compound; symmetry; case; functional; computed electronic band gap [eV]
Ba2Pb2Hf3ZrO12; P-4m2; -; DFT-PBEsol; 3.00
Pt12SnPb3; Im-3m; -; DFT-PBEsol; 0.00
LiLa2O3H(010) slab; Immm; 7.5 Å thick; N12-SX; 3.79
MgIn2Po4(101) slab; I-42m; 17.1 Å thick; HISS; 1.10